{"formula": "InAl7N8", "sg": "Cm", "case": "Na on Al's site, an ordered alloy, on the 2a site with 4 N neighbours at a mean 1.91 Å", "xc": "DD-RSH-CAM", "remark": "this charge state isn't settled", "closest sodium–nitrogen distance, charge state +4 [Å]": 2.18, "magnitude of the Na displacement from its lattice site for defect charge +4 [Å]": 0.37, "closest sodium–nitrogen distance, charge state +1 [Å]": 2.25, "magnitude of the Na displacement from its lattice site for defect charge +1 [Å]": 0.08, "closest sodium–nitrogen distance, charge state -1 [Å]": 2.21, "magnitude of the Na displacement from its lattice site for defect charge -1 [Å]": 0.02}
{"formula": "initially bare amorphous Al2O3 surface after substitution of 2 F for each of 7.2 O atoms per nm²", "case": "1.11 nm² surface cell", "xc": "r²SCAN+rVV10", "remark": "a rebuilt layer, which a real surface needn't reach; from a provisional projection; one patch of a glass that a learned potential made; the slab may be too thin", "mean ICOHP for F-Al pairs where the added F binds to 2 Al [eV]": -5.11, "mean ICOBI per F–Al bond, added F with 2 Al neighbors": 0.37}